Simulation summary

With r²SCAN, we obtain for a substitutional Te impurity in diamond cubic Si [Fd-3m, no. 227] (lowest formation energy configuration for each q) a triply degenerate eigenvalue of the elastic dipole tensor (q = +2, E_F = E_v, > 0 for dilatation of the crystal) of 8.5 eV.
Calculations on a substitutional Ni impurity in cubic diamond (C) (lowest formation energy configuration for each q) with r²SCAN yield a triply degenerate eigenvalue of the elastic dipole tensor (q = -1, E_F = E_v, > 0 for dilatation of the crystal) of 25.2 eV.